Computed values

When the (101) face of Nb4BSi (P4/mcc, #124) (7.6 Å thick layer) is calculated with HSE06, the D(E) averaged from about 0.2 eV below to about 0.2 eV above EF is 0.523 states/eV per atom.
When BaCuNiF6 (C2, #5) is calculated with PBEsol, the magnetic moment per atom is 0.33 μ_B/atom.